BEEF-vdW on rev-vdW-DF2 geometries run on adsorbate-free Mo(110) surface, ordered monolayer of the thiol C18H38S (R-SH → RS* + ½ H2, R = octadecyl) (remark: not checked against measurements; a small difference, which magnifies errors) finished: differential reaction energy per molecule from 3.58 to 4.09 molecules/nm² (negative = favorable) = -3.1 eV, differential reaction energy per molecule from 4.09 to 4.77 molecules/nm² (negative = favorable) = -2.8 eV